{"compound": "HfZr4Zn5", "space_group": "P4/mmm", "system": "+1.6% strain along the [100] axis, no transverse cell relaxation", "method": "r2SCAN+SOC", "density of electronic states g(E) within roughly 0.2 eV on either side of the Fermi level [states/eV per atom]": 0.260}
{"compound": "YHgPb", "space_group": "P63mc", "method": "DFT (r2SCAN)", "density of electronic states g(E) within roughly 0.2 eV on either side of the Fermi level [states/eV per atom]": 0.362}
{"compound": "BaPd2O3", "space_group": "Cmmm", "method": "rMS-RPBEl", "density of electronic states g(E) within roughly 0.2 eV on either side of the Fermi level [states/eV per atom]": 0.436}
{"compound": "Cr3Au5", "space_group": "Cmmm", "system": "pressurized to 4 GPa", "method": "DFT (r2SCAN)", "remark": "not the ground state", "density of electronic states g(E) within roughly 0.2 eV on either side of the Fermi level [states/eV per atom]": 0.468, "spin polarization ratio near the Fermi energy [%]": 32.25, "maximum local spin moment [Bohr magnetons]": 3.900}
{"compound": "1T-MoS2", "space_group": "P-3m1", "system": "at 4 GPa", "method": "rSCAN", "density of electronic states g(E) within roughly 0.2 eV on either side of the Fermi level [states/eV per atom]": 0.388, "avg. Fermi velocity vF [10⁵ m/s]": 4.159}
{"compound": "Ir8Ge", "space_group": "I4/mmm", "system": "in the Ni8Ge lattice", "method": "DFT (r2SCAN)", "density of electronic states g(E) within roughly 0.2 eV on either side of the Fermi level [states/eV per atom]": 0.787}
{"compound": "CdHg2ZnTe4", "space_group": "R3m", "system": "in the PbHg2ZnTe4 lattice", "method": "optPBE-vdW", "density of electronic states g(E) within roughly 0.2 eV on either side of the Fermi level [states/eV per atom]": 0.556}
{"compound": "Fe5PtPd3Ni", "space_group": "P4mm", "system": "-1.5% biaxial strain in the (100) plane, other dimensions held", "method": "DFT-PBEsol", "density of electronic states g(E) within roughly 0.2 eV on either side of the Fermi level [states/eV per atom]": 0.687, "spin polarization ratio near the Fermi energy [%]": -53.95, "maximum local spin moment [Bohr magnetons]": 2.826, "avg. in-plane stress (+ = tension) [GPa]": -8.165}